(11-1) CuAlSeS surface (space group Cc, No. 9), top layer Cu, then S, from the bulk band edges by r²SCAN → E_vac − E_CBM 3.39 eV